DFT results

Crystal & Symmetry & Method & Remark & Mixing enthalpy with respect to Pmmm SnSi$_{3}$O$_{8}$ and Pmmm SnGe$_{3}$O$_{8}$ [meV/atom] \\
\hline
SnSiGe$_{2}$O$_{8}$ & Pmmm & HSE06 hybrid DFT & doubtful: it includes the strain energy of another functional's geometry & 37.16 \\